r2SCAN+rVV10 predicts that KNaTiO3 (Cmcm) has a volume per atom of 14.2 Å^3/atom.
linear response in r2SCAN predicts that Li3In (Fm-3m) has an EPC constant λ of 0.56.
DFT-r2SCAN predicts that BaCa2H6 (P-62m) has a density of 2.93 g/cc, a ΔE vs. competing phases of 52 meV atom⁻¹ and a cohesion energy of 2.86 eV atom⁻¹.
DFT-r2SCAN gives Dy2OSe2 (Pnma) a volume per atom of 21.8 Å^3/atom.
DFT-HSE06 gives Na4CuAuSb2 (C2/m) a calculated VBM–CBM gap of 0.90 eV.
r2SCAN+rVV10 gives Cs2TiO2F2 (Cm) a density of 5.07 g/cc, a ΔE vs. competing phases of 89 meV atom⁻¹ and a cohesion energy of 5.03 eV atom⁻¹.
r2SCAN+D4 gives HgTaO3 (P-31m) a formation enthalpy of -2.25 eV atom⁻¹.
the Bethe-Salpeter equation (on r2SCAN's bands) gives KCoTiO4 (P2_1/m) a BSE binding energy of the lowest singlet exciton of 1.332 eV, an energy separation from S_1 to the first bright excitonic state of 811 meV, an offset above S_1 of the lowest singlet exciton that is not optically dark of 811 meV, a total oscillator strength f_tot of the first bright exciton of 0.31 per nm³, a polarization-maximized oscillator strength of the lowest bright excitonic transition of 0.9 per nm³ and an exciton singlet–triplet splitting of 635.3 meV.